Ga6Al2N7P [P3m1] by r2SCAN => density of electronic states g(E) within roughly 0.4 eV on either side of the Fermi level 0.043 states/eV per atom
Ti5Co4Pd [P4/mmm], Ru substituting for Co (13-fold site), 1 in 16 by r2SCAN => density of electronic states g(E) within roughly 0.4 eV on either side of the Fermi level 0.785 states/eV per atom, spin polarisation of the electronic states near the Fermi level 35.99 %, largest single-site spin moment (m_max) 1.472 μB
orthorhombic Si4CGe3 [#25], Pb substituting for Si (site 8 of 8), x_Pb = 12.5% by TASK => density of electronic states g(E) within roughly 0.4 eV on either side of the Fermi level 0.113 states/eV per atom
tetragonal Pt3Al [#127], Ga substituting for Al, substituted fraction x = 1/8 by PBEsol => density of electronic states g(E) within roughly 0.4 eV on either side of the Fermi level 0.529 states/eV per atom